At the r2SCAN+rVV10 level, polar orthorhombic (Pca21) HfO2 with Ca on 3.12% of the cation sites and W on 3.12% of the cation sites (stress-free, one quasi-random Hf30CaWO64 cell) shows a density of 10.318 g/cm³ and an effective polar phonon frequency of 306 cm-1.
According to PBEsol, amorphous-phase W48Si12C40 (formed by rapid cooling of the melt) (remark: some light atoms bonded to each other; a learned potential made the glass) has a density of 13.3 g/cm³.
According to PBEsol, randomly placed Sb atoms on Al sites in cubic Al3Sc (scandium trialuminide) [Pm-3m] (2.9 defects per 100 lattice sites, i.e. 4% of the Al sublattice) has a density of 3.31 g/cm³ and a volume change from the perfect crystal with as many sites (uncertain by 0.5 points or more) of 1.2 %.
At the PBEsol level, randomly placed interstitial O atoms in orthorhombic Co2Si (dicobalt silicide) [Pnma] (concentration of 6.2 per 100 lattice sites, magnetic moments initialized parallel) shows a density of 7.60 g/cm³ and a volume change from the perfect crystal with as many sites (uncertain by 0.5 points or more) of 5.5 %.
According to rev-vdW-DF2, solid Os(cod)(C6H4F2) (C6H4F2 has SMILES Fc1ccc(F)cc1) (molecular crystal, space group P212121, 4 formula units per primitive cell, hypothetical packing copied from the Ru analogue) has a density of 2.359 g/cm³, a shortest lattice constant of 6.334 Å, a middle lattice constant of 7.655 Å and a longest lattice constant of 23.953 Å.
According to rev-vdW-DF2, solid Cu3(C5BrF6N2)3 (C5BrF6N2 has SMILES FC(F)(F)c1n[n-]c(C(F)(F)F)c1Br) (disordered molecular crystal modeled as ordered, space group P21/c, 8 formula units in the primitive cell) has a density of 2.707 g/cm³ and a lattice constant along the unique axis of 23.612 Å.
At the rev-vdW-DF2 level, solid Hf(C12H28N2Si2)2 (C12H28N2Si2 has SMILES C[Si](C)(C)[N-]C1CCCCC1[N-][Si](C)(C)C) (molecular crystal in P31, 3 formula units in the primitive cell, hypothetical structure modelled on the Zr analogue) shows a density of 1.362 g/cm³, a lattice constant a of 10.271 Å and a lattice constant c of 27.692 Å.
According to PBEsol, randomly placed Sn atoms on Ru sites in hexagonal Ru (ruthenium) [P6_3/mmc] (concentration of 3.1 per 100 host sites) has a density of 12.6 g/cm³ and a volume change from the perfect crystal with as many sites (uncertain by 0.5 points or more) of 1.4 %.
At the rev-vdW-DF2 level, solid Ag4(C10H17N2)4 (C10H17N2 has SMILES CC1(C)CC2CC(C)(C)[N-]C2=N1) (molecular crystal, space group Fddd, 2 formula units per primitive cell, an ordered model of a disordered crystal) shows a density of 1.732 g/cm³, a shortest lattice constant of 11.205 Å, a middle lattice constant of 22.776 Å, a longest lattice constant of 32.843 Å and a lowest optical phonon wavenumber at Γ of 30 cm-1.
At the r2SCAN+rVV10 level, polar orthorhombic (Pca21) Hf0.25Zr0.75O2 with Ba on 3.12% of the cation sites and compensating vacancies on 1.56% of the O sites (stress-free, one quasi-random Zr24Hf7BaO63 cell) shows a density of 6.990 g/cm³ and an effective polar phonon frequency of 301 cm-1.
At the r2SCAN+rVV10 level, monoclinic (P21/c) HfO2 with Y on 6.25% and Ce on 3.12% of cation sites and compensating vacancies on 1.56% of O sites (0 GPa, Hf29Y2CeO63 quasirandom supercell, single configuration) shows a density of 9.708 g/cm³ and an effective polar phonon frequency of 335 cm-1.
At the PBEsol level, amorphous-phase CoSi (quenched from the melt, started from a ferromagnetic spin configuration) (remark: a learned potential made the glass) shows a density of 6.40 g/cm³ and a volume change from the P213 crystal with as many atoms (uncertain by 0.5 points or more) of 7.1 %.
At the r2SCAN+rVV10 level, silicon-doped Hf0.75Zr0.25O2 in the polar Pca2_1 phase, Si on 6.25% of cation sites (0 GPa, Hf23Zr7Si2O64 quasirandom supercell, single configuration) shows a density of 9.113 g/cm³ and an effective polar phonon frequency of 290 cm-1.
At the PBEsol level, randomly placed Pt atoms on Al sites in Al [Fm-3m] (2.9 per 100 lattice sites) shows a density of 3.30 g/cm³ and a volume change from the perfect crystal with as many sites (uncertain by 0.5 points or more) of -1.1 %.
At the PBEsol level, amorphous-phase W30Si45N25 (formed by rapid cooling of the melt) (remark: not fully relaxed; a learned potential made the glass) shows a density of 8.84 g/cm³.
According to r2SCAN+rVV10, the polar Pca2₁ phase of HfO2 with 12.5 cat.% Y and compensating vacancies on 3.12% of O sites, the Y filling adjacent cation planes perpendicular to b in turn (Hf28Y4O62 periodic cell, no epitaxial constraint, relaxed lattice) has a density of 9.761 g/cm³ and an effective polar phonon frequency of 293 cm-1.
According to r2SCAN+rVV10, t-phase Hf0.5Zr0.5O2 (P42/nmc) with 6.25% Pr (cation-site basis) and 1.56% compensating O vacancies (O-site basis) (0 GPa, Hf15Zr15Pr2O63 quasirandom supercell, single configuration) (remark: the tetragonal cell is distorted, and is tetragonal only on average) has a density of 8.163 g/cm³ and an effective polar phonon frequency of 186 cm-1.
According to rev-vdW-DF2, solid Ce(C13H32N3Si2)2(C6H16NSi) (C13H32N3Si2 has SMILES CC(C)N=C([N-]C(C)C)N([Si](C)(C)C)[Si](C)(C)C, C6H16NSi has SMILES CC(C)[N-][Si](C)(C)C) (P21/c molecular crystal with 4 formula units in the primitive unit cell) has a density of 1.200 g/cm³ and a lattice constant along the unique axis of 15.694 Å.
At the PBEsol level, randomly placed Mo atoms on Si sites in tetragonal MoSi2 (molybdenum disilicide) [I4/mmm] (defect site fraction 12.2/100 overall, 18% on Si sites, spin-polarized with FM initial guess) (remark: a cell changed shape, which a film might not allow; relaxed without spin) shows a density of 7.08 g/cm³ and a volume change from the perfect crystal with as many sites (uncertain by 0.5 points or more) of 4.2 %.
According to rev-vdW-DF2, solid Ce(C13H23)3 (C13H23 has SMILES C=C(C=C([CH2-])C(C)(C)C)C(C)(C)C) (molecular crystal, space group P-1, 2 formula units per primitive cell) has a density of 1.215 g/cm³.
At the rev-vdW-DF2 level, solid Os(C5Me5)(C11H11) (C11H11 has SMILES Cc1ccc(C)[c-]2cccc12) (molecular crystal, space group P21/c, 4 formula units per primitive cell, hypothetical packing copied from the Ru analogue) shows a density of 1.839 g/cm³ and a lattice constant along the unique axis of 13.960 Å.
At the PBEsol level, randomly placed interstitial N atoms in orthorhombic ZrSi2 (zirconium disilicide) [Cmcm] (concentration of 5.9 per 100 host sites) (remark: the interstitials may not be on their most stable site) shows a density of 4.92 g/cm³ and a volume change from the perfect crystal with as many sites (uncertain by 0.5 points or more) of 3.4 %.
According to rev-vdW-DF2, solid Hf2(thd)2(OiPr)6 (molecular crystal (P-1, 1 f.u. per primitive cell), disordered crystal modelled with a single ordered arrangement) has a density of 1.530 g/cm³ and a lowest optical phonon wavenumber at Γ of 33 cm-1.
According to r2SCAN+rVV10, t-phase Hf0.25Zr0.75O2 (P42/nmc) with 6.25% Sr (cation-site basis) and 3.12% compensating O vacancies (O-site basis) (0 GPa, Zr23Hf7Sr2O62 quasirandom supercell, single configuration) (remark: the tetragonal cell is distorted, and is tetragonal only on average; nearer to cubic than to tetragonal) has a density of 6.914 g/cm³ and an effective polar phonon frequency of 253 cm-1.